Within hybrid DFT (HSE06), $\mathrm{Zr_{Hf}}$–$\mathrm{Zr_{Hf}}$ in m-HfO$_{2}$ (charge -1, spin 1/2, about C1 symmetry, nucleus: Hf with 7 O at 2.05 to 2.25 Å, 5.76 Å from the atom with the most spin) is found to have an integrated spin magnetization in the atom's Voronoi volume of 0.007 electrons and a N$_{d}$↑ − N$_{d}$↓ in the atom's PAW sphere of 0.006 electrons.
P on C's site next to P on Si's site in 4H-SiC (space group P63mc) (4H polytype, charge +1, spin 1/2, on the hexagonal site of C and the quasi-cubic site of Si, about Cs symmetry, nucleus: P with 3 Si at 2.15 to 2.17 Å and 1 P at 2.20 Å, part of the defect, 2.2 Å from the atom with the most spin) was studied in r2SCAN on HSE06 geometries (remark: this charge is never the stable one), where its integrated spin magnetization in the atom's Voronoi volume equals 0.082 electrons.
$\mathrm{Mo_{Zr}}$ in monoclinic ZrO$_{2}$ (space group P2$_{1}$/c) (charge 0, spin 1, about C1 symmetry, nucleus: Mo with 7 O at 2.02 to 2.21 Å, part of the defect and with the most spin) was studied in DD-PBE0 on HSE06 geometries, where its integrated spin magnetization in the atom's Voronoi volume equals 1.618 electrons.
Within r2SCAN on HSE06 geometries, $\mathrm{Cu_{i}}$ in Si-I (charge 0, spin 1/2, about Td symmetry, nucleus: Cu with 10 Si at 2.42 to 2.76 Å, part of the defect and with the most spin) (remark: probably depends on the cell's size) is found to have an integrated spin magnetization in the atom's Voronoi volume of 0.106 electrons.